Formula & Symmetry & System & measured & Functional & Remark & Result \\
\hline
B2BaMnO5 & P21/c & - & - & r2SCAN+U & - & rms atomic displacement of barium per Cartesian direction at 298 K 0.089 Å; rms atomic displacement of manganese per Cartesian direction at 298 K 0.087 Å; rms atomic displacement of boron per Cartesian direction at 298 K 0.087 Å; rms atomic displacement of oxygen per Cartesian direction at 298 K 0.101 Å \\
O4ScV2 & I41/amd & - & - & r2SCAN & - & V/N 11.2 Å³ per atom \\
BrDyS & Pmmn & - & - & r2SCAN+rVV10 & without LO-TO splitting & ω_max(Γ) 311 cm⁻¹ \\
K4ZnP2 & R-3m & - & - & r2SCAN+rVV10 & - & mean onsite force constant of the potassium atoms 27 N/m; mean onsite force constant of the zinc atoms 138 N/m; mean onsite force constant of the phosphorus atoms 95 N/m \\
Ba2SnOF6 & Cc & electrons & - & r2SCAN+SOC & - & Seebeck coefficient at 900 K and a carrier concentration of 1e+18 cm⁻³ -595 uV/K; Seebeck coefficient at 900 K and a carrier concentration of 1e+19 cm⁻³ -397 uV/K; Seebeck coefficient at 900 K and a carrier concentration of 1e+20 cm⁻³ -208 uV/K; Seebeck coefficient at 900 K and a carrier concentration of 1e+21 cm⁻³ -71 uV/K \\
Ge2P2S6 & Pc & - & - & r2SCAN & - & powder SHG coefficient 13.0 pm/V; max. d_SHG (all polarizations parallel) 20.7 pm/V; Miller coefficient 0.086 pm/V \\
N2S2Sn & C2/m & - & - & r2SCAN+rVV10 & without LO-TO splitting & ω_max(Γ) 2401 cm⁻¹ \\
CuMg2InS4 & I-42m & - & - & r2SCAN & - & hole polaron binding energy (Fröhlich model) 67 meV; Fröhlich polaron binding energy E_p (electron) 22 meV \\
MoO3 & Cmcm & - & MoO3 (Pnma): static permittivity 18 (298 K, at 1-40 kHz) & r2SCAN & - & static ε_r 56.4 \\
F4H3NZr & P-1 & - & - & r2SCAN+rVV10 & - & mean onsite force constant of the zirconium atoms 440 N/m; mean onsite force constant of the nitrogen atoms 855 N/m; mean onsite force constant of the hydrogen atoms 276 N/m; mean onsite force constant of the fluorine atoms 132 N/m \\
As2Mg & I4122 & calculated at 600 K & - & r2SCAN & - & κ_L along a 2.9 W m-1 K-1; lattice thermal conductivity along [010] 2.9 W m-1 K-1; κ_L along c 4.3 W m-1 K-1 \\
Y2ZnTiO6 & R3 & at 600 K & - & r2SCAN & - & κ_L along a 2.9 W m-1 K-1; lattice thermal conductivity along [010] 2.9 W m-1 K-1; κ_L along c 2.5 W m-1 K-1 \\